Calculated properties

β-gallium oxide [C2/m] by G0W0@HSE06 -> least direct gap by G0W0 from HSE06 5.44 eV, excess of the least direct gap over the band gap by G0W0 from HSE06 0.03 eV [measured: smallest direct gap = 4.9 eV (β, ARPES)]
MgAl2Te4 [I-4] by AFQMC on the volume (with the RPA's size correction) -> bulk modulus by AFQMC 32.1 GPa, volume by AFQMC 32.17 Å³ per atom, correction by AFQMC to the volume -2.3 %